Calculated properties

crystal, symmetry, case, method, result
Sc7AlN8, C2/m, "+2.4% uniaxial strain along [100], other dimensions held", PBEsol, average nearest-neighbor distance 2.198 angstrom; minimum distance from Sc to its nearest neighbors 2.197 angstrom; maximum first-shell Sc–neighbour separation r_max 2.320 angstrom
MoO6W, -, "free-standing 2D crystal, under an in-plane biaxial strain of -1.2%", PBE, average nearest-neighbor distance 1.795 angstrom; z_max − z_min of the atomic positions 6.580 angstrom; maximum first-shell W–neighbour separation r_max 1.928 angstrom